Ag3SI in Pm-3m | PBEsol (remark: doubtful: it includes the strain energy of another functional's geometry) | E − E(R32): 51.19 meV/atom